Calculated properties

Q: What does PBEsol give for Ba3Sn2TiO9 [P4/mmm] (-0.8% biaxial strain in the (100) plane)?
A: The cell volume per atom is 13.4 A^3/atom.

Q: What does PBEsol give for In3Ag5O4 [C2/m]?
A: The cell volume per atom is 18.4 A^3/atom.

Q: What does PBEsol give for FeTe [P63/mmc]?
A: The cell volume per atom is 18.8 A^3/atom.

Q: What does r2SCAN give for TaGe [F-43m]?
A: The cell volume per atom is 24.6 A^3/atom.